Simulation summary

DFT-r2SCAN gives an O atom (bonded to 1 In and 2 Ga; 3.91 Å from the defect) at an O vacancy holding one H (charge +1; as H on metal; the missing O was bonded to 2 In and 1 Ga; nearest metals Ga at 1.5 Å, In at 2.2 Å, In at 2.7 Å, Ga at 3.5 Å and Ga at 3.6 Å) in a-InGaZnO4 (cooling rate 270 K/ps) (remark: not checked against measurements; a learned potential made the glass; without the cell's charged background, about 0.2 eV higher per unit of positive charge; with the core hole its sign may differ) an initial-state O 1s binding-energy shift (relative to its element's mean in the defect-free film) of 0.73 eV and an initial-state O 1s binding-energy shift (relative to the same atom without the defect) of -0.19 eV.